Simulation summary

We ran PET-MAD-S 1.6 (machine-learned potential) on ordered RhIn0.125Ga0.125Al0.75 [I4/mmm] and found that its E_form is -1.0 eV/atom.
When V8N [P42/mnm] is calculated with SevenNet-l3i5 (machine-learned potential), the V/N is 13 A^3/atom.
When CsAlTe2 (100) [I4/mcm] (t_film = 9.0 Å) is calculated with HSE, the surface energy is 0.1 J m-2.
We ran GGA-PBEsol on SrPdNiGa5 [Imm2] and found that its bulk elastic modulus is 80 GPa.
When O substituting for N in Ti4N2AsSb [P-6m2] (1 in 8) is calculated with r²SCAN, the unit-cell parameter a is 3.238 angstrom, the lattice parameter c is 12.10 angstrom, the mean distance between the dopant and its 6 nearest neighbours is 2.178 angstrom and the relative change in mean atomic volume is 0.186 %.
We ran HSE on a neutral Sc-on-Ag antisite in La2ScAg [P4mm] (32-atom cell, from the pure elements) (remark: doubtful: it includes the strain energy of another functional's geometry) and found that its defect formation enthalpy ΔH_f is 1.0 eV.
We ran HSE on Ga2AlSb3 (100) [Cmc21] (t_film = 13.0 Å) and found that its CBM depth below vacuum is 3.6 eV.
We ran HSE on NbW2 [P21/m] and found that its density of states within about 0.4 eV of the Fermi energy is 0.392 states/eV per atom.
When phosphorus on the oxygen site (next to 2 Ca and 3 Ti) in CaTi2O4 [Cmcm] (1/24 substitution) is calculated with HSE, the density of states within about 0.4 eV of the Fermi energy is 0.098 states/eV per atom.
We ran r²SCAN on a thin film exposing the (0001) face of TaNi3 (approximately 13 Å thick, with Cu on the outermost Ni sites) and found that its vacuum work function is 4.7 eV.
We ran HSE on MgMnBi2S4Br2 (010) [C2/m] (t_film = 7.8 Å) (remark: not the ground state) and found that its VBM depth below vacuum is 6.3 eV.
When Ba2SrPbO5 [P-42m] is calculated with MACE-MPA-0 (machine-learned potential), the E_form is -2.2 eV/atom.
When Y2PdGe (010) [Amm2] (t_film = 3.9 Å) is calculated with WC, the VBM depth below vacuum is 1.6 eV.
When a neutral arsenic vacancy in ordered Ga0.25Al0.75P0.75As0.25 [Pm] (32-atom supercell) is calculated with r²SCAN (remark: doubtful: the moment doesn't fit the electron count, so bands are partly filled on this k-mesh), the net μ_spin per cell is 0.694 μB and the maximum site-projected spin moment is 0.124 μB.
We ran SevenNet-0 (machine-learned potential) on CeCo2Ge2 [I4/mmm] and found that its V/N is 17 A^3/atom.
When Sr2Ti2AsSbOF2 (100) [I4mm] (t_film = 4.0 Å) is calculated with HISS+SOC, the computed E_g is 0.7 eV.